At the r²SCAN level, Y$_2$MgF$_8$ (C2/m) shows an incompressibility of 96 GPa.